Computed values

[LDA] Si4Ge3C (P-43m), P(Ge) center, substituted fraction x = 1/12: density of states within about 0.4 eV of the Fermi level = 0.128 states/eV per atom
[PBE0@PBE] HfZrSe4 (C2/m) (remark: doubtful: the step to a band edge, which was taken from another method's bands, may not hold here): calculated smallest direct gap = 1.586 eV
[PBEsol] (110)-oriented alpha-Sn surface (Fd-3m), 4.6 Å layer with hydrogen surface passivation: ionization potential = 4.9 eV
[revPBE] (11-20)-oriented CoPtOSe surface (R3m), 9.4 Å thick film: density of states within about 0.2 eV of the Fermi level = 0.658 states/eV per atom
[SevenNet-l3i5+D3(BJ) (machine-learned potential)] BiInPCl (R3m): shear modulus (Hill average) = 9.39 GPa, Young's modulus (Hill average) = 26.00 GPa, elastic constant C11 = 52.28 GPa, elastic constant C12 = 26.48 GPa, elastic constant C13 = 32.54 GPa, elastic constant C33 = 48.80 GPa
[PBE+D3(BJ)] AgAlCl4 (C2/m): lattice constant a = 11.60 Å, lattice constant b = 3.501 Å, lattice constant c = 6.801 Å, density = 3.428 g/cm³, mean distance to the nearest neighbour = 2.393 Å, β of the conventional cell = 104.0 °
[MACE-MPA-0 (machine-learned potential)] GeSnO2 (Cm) (remark: doubtful: it relaxed to a cell whose proportions differ from the given one's by over 8%): volume = 18 Å³/atom
[PBEsol] hafnium zirconium niobium nitride (HfZrNbN3) (I4mm), (110) face, 6.7 Å thick film: density of states within about 0.2 eV of the Fermi level = 0.459 states/eV per atom